DFT results

Formula	Symmetry	System	Method	Remark	Result
chalcopyrite CuBSe2	I-42d	-	r²SCAN	-	volume 17 Å³/atom
IrBiO4	No. 14	(001) slab, 3.7 Å thick film	r2SCAN+D3(BJ)	-	electron affinity 4.6 eV
Ba2TiRuO6	No. 139	neutral point defect Va_{O}, 30-atom supercell	BLYP	-	density of states within about 0.4 eV of the Fermi level 0.344 states/eV per atom; spin polarisation near the Fermi level -52.48 %; net spin moment of the cell 5.999 μB; largest spin moment on one atom 1.973 μB
Ga2AlN2As	No. 6	-	PBEsol	-	density of states within about 0.4 eV of the Fermi level 0.095 states/eV per atom
KAgZrF6	P312	neutral K interstitial, 27-atom cell, from the pure elements	r²SCAN	-	formation energy -2.1 eV
Au6Ag2Zn3	No. 12	(001) slab, 10.3 Å thick film	optB88-vdW	doubtful: it includes the strain energy of another functional's geometry	surface energy 1.2 J/m2
ScCuSe2	P3m1	(11-20) surface, 15.5 Å film	MACE-MPA-0 (machine-learned potential)	-	surface energy 0.5 J/m2
iron orthovanadate	No. 74	point defect Cl_{O} (next to 1 V), substituted fraction x = 1/16	AM05	doubtful	net spin moment of the cell 0.494 μB; largest spin moment on one atom 3.795 μB
Ba2CN2BrI	P1	-	r²SCAN	-	volume 29 Å³/atom
NaBGeO4	No. 82	(100) slab, 4.8 Å thick film	HSE06	-	surface energy 0.5 J/m2
Li3PSSe3	No. 8	-	EV93	doubtful	electron effective mass 1.20 m_e
WPd2	No. 71	-	r²SCAN	-	density of states within about 0.2 eV of the Fermi level 0.544 states/eV per atom; mean Fermi velocity 5.213 10⁵ m/s
Hf5AlSn2	No. 15	neutral point defect Sn_{Al}, 32-atom supercell	r2SCAN+SOC	-	density of states within about 0.4 eV of the Fermi level 0.731 states/eV per atom
HfZrAu2	No. 99	neutral point defect Va_{Au} (next to 8 Au, 4 Hf and 2 Zr), 32-atom supercell	r²SCAN	-	density of states within about 0.4 eV of the Fermi level 0.511 states/eV per atom
LaAg4Zn	No. 216	point defect Ni_{Ag}, substituted fraction x = 1/16	r²SCAN	-	substitution energy 0.3 eV
GeSi3C3Sn	No. 38	point defect As_{C} (4-fold site), substituted fraction x = 1/12	r2SCAN-L	-	density of states within about 0.4 eV of the Fermi level 0.112 states/eV per atom